Calculations on the reaction In-O + H2O → In-OH + H-O of one molecule with one In-O bond in glassy InGaZnO$_4$ (at one 2.09 Å bond picked as typical, with the attacked In bonded to 5 O, and the leaving O to 1 Ga, 1 Zn and 1 In at angles of 102° and 137° to the bond) with r²SCAN+rVV10 (remark: a learned potential made the glass; other bonds change too; rough, as the saddle's unstable mode wasn't resolved; the attacked bond doesn't fully break) yield a zero-point correction to the transition-state energy (relative to the free gas and the empty glass) of 0.10 eV.
Calculations on anatase TiO$_2$:Be (1 Be replacing Ti, 1 O vacancy, 16-formula-unit cell) (lowest arrangement found, stress-free, space group P1) with DD-PBE0 on r²SCAN+rVV10 geometries (remark: not checked against measurements) yield a calculated band gap of 3.8 eV.